Crystal, Case, Method, Remark, Mean static electronic polarisability [Å^3]
gaseous Ir(Me-amd)(CO), "name: carbonyl(N,N'-dimethylacetamidinato)iridium", ωB97M-V without VV10//ωB97X-D3(BJ), not checked against measurements, 18.4
gaseous InMe2(OtBu), name: (tert-butoxo)dimethylindium, ωB97M-V without VV10//ωB97X-D3(BJ), not checked against measurements, 17.5
gaseous GaH2(OH), name: dihydrido(hydroxo)gallium, ωB97M-V without VV10//ωB97X-D3(BJ), not checked against measurements, 5.16
gaseous PH(OH), name: hydrido(hydroxo)phosphorus, ωB97M-V without VV10//ωB97X-D3(BJ), not checked against measurements, 4.98
gaseous MnCl, name: manganese monochloride, ωB97M-V without VV10//ωB97X-D3(BJ), not checked against measurements, 9.06
gaseous GaHMe2, name: hydridodimethylgallium, ωB97M-V without VV10//ωB97X-D3(BJ), not checked against measurements, 8.45
gaseous AlHFCl, name: chlorofluorohydridoaluminium, ωB97M-V without VV10//ωB97X-D3(BJ), not checked against measurements, 5.71
gaseous Mo(iPr)F5, name: pentafluoro(isopropyl)molybdenum, ωB97M-V without VV10//ωB97X-D3(BJ), not checked against measurements, 13.0
gaseous BCl2(OEt), name: dichloro(ethoxy)borane, ωB97M-V without VV10//ωB97X-D3(BJ), not checked against measurements, 10.5
gaseous Ir(MeCp)(CO)2, name: dicarbonyl(methylcyclopentadienyl)iridium, ωB97M-V without VV10//ωB97X-D3(BJ), not checked against measurements, 19.2
gaseous GaFI, name: fluoroiodogallium, ωB97M-V without VV10//ωB97X-D3(BJ), not checked against measurements, 10.1
gaseous RuH2(CO), name: carbonyldihydridoruthenium, ωB97M-V without VV10//ωB97X-D3(BJ), not checked against measurements, 7.63